Ga1 S1 Se1 Tl1 (space group C2/m, No. 12), +3% uniaxial strain along [100] | r²SCAN+rVV10 | maximum first-shell Se–neighbour separation r_max: 2.816 Å | average Poisson strain: -2.016 %